- InPbSnTe₃ [P3m1]: r2SCAN+rVV10 volume 31.7 Å³/atom
- AuBePd [P4/mmm]: r2SCAN meta-GGA volume 13.3 Å³/atom
- InNaPd₂ [Fm3̄m]: r2SCAN meta-GGA net moment 0.00 μB/atom
- AsCuNa [P4/nmm]: r2SCAN meta-GGA volume 18.4 Å³/atom
- B₃HfTa [Cmcm]: r2SCAN meta-GGA net moment 0.00 μB/atom
- AlAs₄CuGe₂ [I4̄]: r2SCAN+rVV10 static permittivity 16.3
- LaPtSi₃ [I4mm], element: Pt: r2SCAN, with a core hole mean Pt 4f7/2 binding energy with a core hole 72.95 eV, range of the Pt 4f7/2 binding energies over the sites 0.00 eV
- RbLiZnO2 [I-4m2]: r2SCAN meta-GGA volume 14.0 Å³/atom
- N₃VZn₂ [Cmc2₁]: r2SCAN+rVV10 change of the mean refractive index with pressure 0.79 10⁻³ per GPa, largest stress-optic coefficient 11.24 per TPa, largest acousto-optic figure of merit for longitudinal sound 1.85 10⁻¹⁵ s³/kg, largest Brillouin figure n⁷p²/ρv 265 10⁻⁹ m² s/kg
- arsenopyrite-type RuSbTe [P21/c]: r2SCAN meta-GGA density 8.64 g/cm³, energy above competing phases -37 meV/atom, cohesive energy 4.08 eV/atom; vs experiment: density = 8.87 g/cm³ (arsenopyrite type, 298 K, X-ray density)
- CuH₃Na [Pm3̄m]: isotropic Eliashberg theory in PBEsol superconducting temperature by isotropic Eliashberg theory 3.4 K
- B₂Rh₂V [P3₁]: r2SCAN meta-GGA (remark: the magnetic order is undecided) net moment 0.00 μB/atom
- SrCuGe [P63/mmc]: r2SCAN meta-GGA energy of formation -0.46 eV/atom
- CNS₂Sc [P2₁/m]: DFT-LDA density 2.18 g/cm³
- B₂DyRh₃ [P6/mmm]: r2SCAN meta-GGA volume 13.0 Å³/atom
- BaBiCuS3 [P4/nmm]: GGA-PBE volume 24.4 Å³/atom